First-principles data

Ti2Ni9In in P4/mmm by r²SCAN => unscreened plasma energy of free electrons 2.42 eV, least unscreened plasma energy over polarisations 2.23 eV, lowest plasmon 12.98 eV, plasmonic quality −ε1/ε2 at 633 nm 0.30, sunlight absorbed by an opaque piece 35 %, daylight through a 10 nm film 14 %
Mg2Ag2Sn in P4/mbm by r²SCAN => absorption of a small sphere in water (400 to 700 nm) 9.2 μm²/μm³, absorption of a small sphere in water (700 to 1350 nm) 1.9 μm²/μm³